First-principles data

trigonal CoNiV2Sb4 (P-3m1, trigonal), +1.5% biaxial strain parallel to (0001), zero out-of-plane strain; DFT-r2SCAN; energy difference ΔE with respect to the unstrained lattice: 6.149 meV atom⁻¹; mean in-plane normal stress in the tension-positive convention: 3.505 GPa
cubic CdHg3S4 (P-43m, cubic), +3% equibiaxial strain in (110); DFT-PBEsol; energy difference ΔE with respect to the unstrained lattice: 11.83 meV atom⁻¹; mean in-plane normal stress in the tension-positive convention: 2.584 GPa
tetragonal Sr2ZrPt3Sb4 (P-4m2, tetragonal), +2.4% equibiaxial strain in (001); LDA+SOC (remark: doubtful); energy difference ΔE with respect to the unstrained lattice: 7.711 meV atom⁻¹
LiSeAsS (Cm), -0.5% biaxial strain in the (100) plane; SCAN; energy difference ΔE with respect to the unstrained lattice: 0.378 meV atom⁻¹; mean in-plane normal stress in the tension-positive convention: -0.473 GPa
tetragonal MgHf2Ni9 (P4/mmm, tetragonal), +1.6% equibiaxial strain in (001); DFT-r2SCAN (remark: doubtful); energy difference ΔE with respect to the unstrained lattice: 4.701 meV atom⁻¹
rhombohedral Pt4Cu3 (R3, rhombohedral), -0.5% [1-100] uniaxial strain; MEAM (force field); energy difference ΔE with respect to the unstrained lattice: 0.155 meV atom⁻¹; uniaxial stress (tension positive): -0.712 GPa
tetragonal CdInGaGeN4 (I-4, tetragonal), [100] axis strained by -3%, remaining dimensions unchanged; MACE-MPA-0 (machine-learned potential); energy difference ΔE with respect to the unstrained lattice: 7.749 meV atom⁻¹; uniaxial stress (tension positive): -6.139 GPa
rhombohedral CsBiSSe (R3m, rhombohedral), -0.8% equibiaxial strain in (0001); DFT-r2SCAN; energy difference ΔE with respect to the unstrained lattice: 0.869 meV atom⁻¹; mean in-plane normal stress in the tension-positive convention: -0.543 GPa
monoclinic CsRbK2Pt2Te4 (C2, monoclinic), -1% equibiaxial strain in (010); DFT-r2SCAN; energy difference ΔE with respect to the unstrained lattice: 1.518 meV atom⁻¹; mean in-plane normal stress in the tension-positive convention: -0.701 GPa
ZrSeS (P-4m2), -0.5% uniaxial strain along [100]; GFN1-xTB (tight binding); energy difference ΔE with respect to the unstrained lattice: 0.084 meV atom⁻¹; uniaxial stress (tension positive): -0.208 GPa
monoclinic CaOF (C2/m, monoclinic), +2.4% equibiaxial strain in (001); SevenNet-0 (machine-learned potential); energy difference ΔE with respect to the unstrained lattice: 5.407 meV atom⁻¹; mean in-plane normal stress in the tension-positive convention: 2.604 GPa
triclinic Sn4Ge4SeSTe6 (P-1, triclinic), -1.2% equibiaxial strain in (001); DFT-r2SCAN; energy difference ΔE with respect to the unstrained lattice: 2.989 meV atom⁻¹; mean in-plane normal stress in the tension-positive convention: -1.361 GPa
tetragonal Sn4PbSe5 (I4/m, tetragonal), +1.2% [100] uniaxial strain; DFT-PBEsol; energy difference ΔE with respect to the unstrained lattice: 1.086 meV atom⁻¹; uniaxial stress (tension positive): 1.098 GPa
Bi3Se4 (R-3m), +2% uniaxial strain along [0001]; GFN1-xTB (tight binding) (remark: doubtful: it relaxed to a cell whose proportions differ from the given one's by over 8%); energy difference ΔE with respect to the unstrained lattice: 0.871 meV atom⁻¹; uniaxial stress (tension positive): 0.492 GPa
CdZnS2 (P-4m2), -1.6% biaxial strain in the (110) plane; DFT-PBEsol; energy difference ΔE with respect to the unstrained lattice: 2.704 meV atom⁻¹; mean in-plane normal stress in the tension-positive convention: -1.146 GPa
rhombohedral SrCaO2 (R-3m, rhombohedral), -2% equibiaxial strain in (0001); rigid-ion Morse (force field); energy difference ΔE with respect to the unstrained lattice: 5.650 meV atom⁻¹; mean in-plane normal stress in the tension-positive convention: -3.072 GPa
CdAl4Sb4Se (R3m), -1.2% uniaxial strain along [11-20]; PET-MAD-S 1.6+D3(BJ) (machine-learned potential); energy difference ΔE with respect to the unstrained lattice: 0.828 meV atom⁻¹; uniaxial stress (tension positive): -0.787 GPa
monoclinic GeSi7 (Cm, monoclinic), -1.6% equibiaxial strain in (010); Tersoff (force field); energy difference ΔE with respect to the unstrained lattice: 6.582 meV atom⁻¹; mean in-plane normal stress in the tension-positive convention: -3.297 GPa
tetragonal TiMoCo3Pt3 (P-4m2, tetragonal), -0.75% equibiaxial strain in (001); EAM (force field); energy difference ΔE with respect to the unstrained lattice: 0.806 meV atom⁻¹; mean in-plane normal stress in the tension-positive convention: -1.267 GPa
monoclinic Cu2HgSnSTe3 (Cm, monoclinic), +1% [010] uniaxial strain; PET-OMAD-S (machine-learned potential); energy difference ΔE with respect to the unstrained lattice: 0.452 meV atom⁻¹; uniaxial stress (tension positive): 0.537 GPa
orthorhombic ScIn3AlN5 (Imm2, orthorhombic), +1% equibiaxial strain in (001); r²SCAN+SOC; energy difference ΔE with respect to the unstrained lattice: 1.205 meV atom⁻¹; mean in-plane normal stress in the tension-positive convention: 1.357 GPa
tetragonal CaPt2GaPb (P4/nmm, tetragonal), -2.4% equibiaxial strain in (001); DFT-PBEsol (remark: doubtful); energy difference ΔE with respect to the unstrained lattice: 6.563 meV atom⁻¹
monoclinic Mn3Pt7 (C2/m, monoclinic), -2% [010] uniaxial strain; PET-OMat-S (machine-learned potential); energy difference ΔE with respect to the unstrained lattice: 2.463 meV atom⁻¹; uniaxial stress (tension positive): -2.563 GPa
tetragonal Cu9In2Ge (P4/mmm, tetragonal), +2% biaxial strain parallel to (110), zero out-of-plane strain; PET-OMAD-S (machine-learned potential); energy difference ΔE with respect to the unstrained lattice: 8.259 meV atom⁻¹; mean in-plane normal stress in the tension-positive convention: 4.789 GPa
Fe7Sn (I4/mmm), -2% uniaxial strain along [001]; DFT-PBEsol; energy difference ΔE with respect to the unstrained lattice: 1.688 meV atom⁻¹; uniaxial stress (tension positive): -1.751 GPa
hexagonal Ru9Ni (P-6m2, hexagonal), -3.6% equibiaxial strain in (0001); DFT-PBEsol; energy difference ΔE with respect to the unstrained lattice: 86.00 meV atom⁻¹; mean in-plane normal stress in the tension-positive convention: -31.05 GPa
C6H4F8N2O6 (P-1), -0.8% biaxial strain in the (100) plane; rVV10; energy difference ΔE with respect to the unstrained lattice: 0.160 meV atom⁻¹; mean in-plane normal stress in the tension-positive convention: -0.335 GPa
rhombohedral Sb2Te3, +3.38% shear deformation between [1-100] and [0001]; PBEsol+D3(BJ); energy difference ΔE with respect to the unstrained lattice: 5.443 meV atom⁻¹; tangential stress: 1.622 GPa
monoclinic TiNbSi4 (C2/m, monoclinic), +3% biaxial strain parallel to (001), zero out-of-plane strain; MACE-MPA-0 (machine-learned potential); energy difference ΔE with respect to the unstrained lattice: 27.04 meV atom⁻¹; mean in-plane normal stress in the tension-positive convention: 9.320 GPa
GaAl5P5As (P3m1), -1.2% biaxial strain in the (0001) plane; PET-OMAD-S (machine-learned potential); energy difference ΔE with respect to the unstrained lattice: 3.241 meV atom⁻¹; mean in-plane normal stress in the tension-positive convention: -2.122 GPa
spinel Ni2GeO4, -1.5% [110] uniaxial strain; MACE-MPA-0 (machine-learned potential); energy difference ΔE with respect to the unstrained lattice: 1.700 meV atom⁻¹; uniaxial stress (tension positive): -3.521 GPa
monoclinic CaV2O6 (C2/m, monoclinic), +1.2% equibiaxial strain in (001); DFT-r2SCAN; energy difference ΔE with respect to the unstrained lattice: 0.964 meV atom⁻¹; mean in-plane normal stress in the tension-positive convention: 1.059 GPa